1. film of Ga2Te5(101) [I4/m] on BaCu2Se2(100) [Pnma]: r2SCAN+rVV10 work of separation (WoS) 0.79 J m-2, minimum interfacial distance 2.48 Å, interface dipole barrier -0.38 eV
2. TiN(001)–KBr(001) (rock salt structure) interface: r2SCAN+rVV10 (remark: this method failed a lab check: a work of adhesion's change between two substrates) interfacial cleavage energy 0.35 J m-2, adhesion energy Wad (capped at twice the metal's surface energy) 0.35 J m-2, angle of contact 144 deg
3. Ag(001) on MoB(112) (α-MoB structure): r2SCAN+rVV10 interfacial cleavage energy 2.30 J m-2, adhesion energy Wad (capped at twice the metal's surface energy) 2.30 J m-2, angle of contact 39 deg, vertical distance across the interface 2.00 Å
4. Pnma TiSi(001) on P63/mmc Cr2AlC(0001): r2SCAN+rVV10 work of separation (WoS) 4.27 J m-2, minimum interfacial distance 2.33 Å, contact potential across the interface -0.74 eV
5. film of Ca(111) [Fm-3m] on Bi2O2S(021) [Pnnm]: r2SCAN+rVV10 (remark: this method failed a lab check: work of separation) work of separation (WoS) 5.45 J m-2
6. film of WSi2(110) [I4/mmm] on ZnS(0001)A [P63mc] [4H polytype]: r2SCAN+rVV10 (remark: this method failed a lab check: work of separation) work of separation (WoS) 1.38 J m-2
7. film of AlSb(100) [F-43m] on LaSF(001) [P4/nmm]: r2SCAN+rVV10 work of separation (WoS) 0.48 J m-2, minimum interfacial distance 2.35 Å, interface dipole barrier 0.44 eV
8. film of CuGaS2(110) [I-42d] on LaAlO3(110) [Pm-3m]: r2SCAN+rVV10 work of separation (WoS) 1.35 J m-2, minimum interfacial distance 1.89 Å, interface dipole barrier 1.40 eV
9. film of InSe(0001) [P63/mmc] on GeTe(111) [Fm-3m]: r2SCAN+rVV10 work of separation (WoS) 0.36 J m-2, minimum interfacial distance 3.29 Å, interface dipole barrier 0.12 eV
10. film of Bi3Se4(0001) [R-3m] on MoS2(0001) [R3m]: r2SCAN+rVV10 (remark: this method failed a lab check: work of separation) work of separation (WoS) 0.27 J m-2
11. film of NdCd(110) [Pm-3m] on SrZn2As2(0001) [P-3m1]: r2SCAN+rVV10 (remark: this method failed a lab check: work of separation) work of separation (WoS) 1.77 J m-2
12. Cmc21 Ca3Ti2O7(100) on P4/nmm TmOI(001): r2SCAN+rVV10 work of separation (WoS) 0.33 J m-2, minimum interfacial distance 3.44 Å, interface dipole barrier 0.19 eV
13. film of SrCaSi(100) [Pnma] on Nd2O3(0001) [P-3m1]: r2SCAN+rVV10 work of separation (WoS) 0.79 J m-2, minimum interfacial distance 2.27 Å, interface dipole barrier -0.62 eV
14. film of SiGe(110) [F-43m] on AgCoO2(10-10) [P63/mmc]: r2SCAN+rVV10 work of separation (WoS) 1.67 J m-2, minimum interfacial distance 1.70 Å, interface dipole barrier 0.11 eV
15. film of AlP(110) [F-43m] on MgAl2O4(110) [Fd-3m]: r2SCAN+rVV10 work of separation (WoS) 1.64 J m-2, minimum interfacial distance 1.80 Å, interface dipole barrier 1.63 eV
16. I41/amd Sn(100) on Pm-3m ThTe(110): r2SCAN+rVV10 work of separation (WoS) 1.57 J m-2, minimum interfacial distance 3.17 Å, contact potential across the interface 1.49 eV
17. film of MoSe2(0001) [P63/mmc] on BaSe(100) [Fm-3m]: r2SCAN+rVV10 work of separation (WoS) 0.37 J m-2, minimum interfacial distance 3.51 Å, interface dipole barrier 0.37 eV
18. film of InAs(110) [F-43m] on LaCrO3(001) [Pnma]: r2SCAN+rVV10 work of separation (WoS) 0.97 J m-2, minimum interfacial distance 2.15 Å, interface dipole barrier 0.51 eV
19. Fd-3m HfMo2(100) on Pbam Ru5Si3(010): r2SCAN+rVV10 work of separation (WoS) 5.27 J m-2, minimum interfacial distance 2.46 Å, contact potential across the interface -0.95 eV
20. bilayer 1T-TaS2: r2SCAN+rVV10 (remark: this method failed a lab check: work of separation) reversible work of separation per unit interface area 0.352 J m-2
21. Tl(0001) on BaWO4(001) (scheelite structure): r2SCAN+rVV10 (remark: this method failed a lab check: a work of adhesion's change between two substrates) interfacial cleavage energy 0.36 J m-2, adhesion energy Wad (capped at twice the metal's surface energy) 0.36 J m-2, angle of contact 104 deg
22. film of In2Se3(10-10) [P61] on ZnGeAs2(110) [I-42d]: r2SCAN+rVV10 work of separation (WoS) 0.65 J m-2, minimum interfacial distance 2.42 Å, interface dipole barrier 0.11 eV
23. film of AlInN2(110) [Pmc21] [wurtzite (10-10)] on CaMg2N2(10-11) [P-3m1]: r2SCAN+rVV10 work of separation (WoS) 1.47 J m-2, minimum interfacial distance 2.04 Å, interface dipole barrier 2.01 eV
24. film of ZrSi2(010) [Cmcm] on GaN(10-10) [P63mc]: r2SCAN+rVV10 (remark: this method failed a lab check: work of separation) work of separation (WoS) 2.64 J m-2
25. film of Ca3WO6(10-1) [P21/c] on MgSe(100) [Fm-3m]: r2SCAN+rVV10 work of separation (WoS) 1.06 J m-2, minimum interfacial distance 1.92 Å, interface dipole barrier 0.29 eV
26. film of LaCuOS(102) [P4/nmm] on Cu2GeSe3(010) [Cc]: r2SCAN+rVV10 work of separation (WoS) 1.02 J m-2, minimum interfacial distance 1.81 Å, interface dipole barrier -0.82 eV
27. film of Ba3P14(010) [P21/c] on Ca2SnO4(101) [Pbam]: r2SCAN+rVV10 work of separation (WoS) 0.95 J m-2, minimum interfacial distance 2.47 Å, interface dipole barrier 1.39 eV
28. film of PtO2(110) [Pnnm] on HgCdTe2(001) [P-4m2] [zincblende (100)]: r2SCAN+rVV10 work of separation (WoS) 1.47 J m-2, minimum interfacial distance 2.04 Å, interface dipole barrier 2.47 eV
29. Fm-3m Co2FeAl(110) on P-4m2 InGaP2(100) [zincblende (110)]: r2SCAN+rVV10 (remark: this method failed a lab check: work of separation) work of separation (WoS) 2.54 J m-2
30. film of LaSn3(100) [Pm-3m] on Ta2Te3(20-1) [C2/m]: r2SCAN+rVV10 work of separation (WoS) 1.00 J m-2, minimum interfacial distance 3.16 Å, contact potential across the interface -1.60 eV
31. film of PtO2(110) [Pnnm] on ZnS(110) [F-43m]: r2SCAN+rVV10 work of separation (WoS) 1.42 J m-2, minimum interfacial distance 1.66 Å, interface dipole barrier 2.19 eV
32. film of MnPt(001) [P4/mmm] on BaTe3(001) [P-421m]: r2SCAN+rVV10 (remark: this method failed a lab check: work of separation) work of separation (WoS) 1.72 J m-2